Calculations on rhombohedral ordered ScSe0.5S0.5 (R-3m) with r2SCAN yield a mean surface energy of the equilibrium shape of 0.60 J/m², a share of the equilibrium shape on its main form of face of 100 %, a flatness of the equilibrium shape of 1, an elongation of the equilibrium shape of 1.01, a sphericity of the equilibrium shape of 0.81 and a formation energy of a 5 nm particle of -1.871 eV per atom.
With r2SCAN, we obtain for La5Si4 (Pnma) a mean surface energy of the equilibrium shape of 0.95 J/m², a flatness of the equilibrium shape of 1.06, an elongation of the equilibrium shape of 1.01, a sphericity of the equilibrium shape of 0.96 and a formation energy of a 5 nm particle of -0.554 eV per atom.
With r²SCAN+U, we obtain for scheelite-type MoCaO4 a mean surface energy of the equilibrium shape of 0.64 J/m², a share of the equilibrium shape on its main form of face of 40 %, a flatness of the equilibrium shape of 1.17, an elongation of the equilibrium shape of 1, a sphericity of the equilibrium shape of 0.94 and a formation energy of a 5 nm particle of -2.596 eV per atom.
Calculations on trigonal Ta2PbO6 (P-31m) with r2SCAN yield a mean surface energy of the equilibrium shape of 0.53 J/m², a share of the equilibrium shape on its main form of face of 38 %, a flatness of the equilibrium shape of 2.55, an elongation of the equilibrium shape of 1, a sphericity of the equilibrium shape of 0.82 and a formation energy of a 5 nm particle of -2.666 eV per atom.